According to OFR2, Pd6CuNiZn4 (I4/mmm, tetragonal) (remark: doubtful: it includes the strain energy of another functional's geometry) has an excess enthalpy over a mechanical mixture of P4/mmm Pd3CuZn2 and P4/mmm Pd3NiZn2 of 1.645 meV/atom.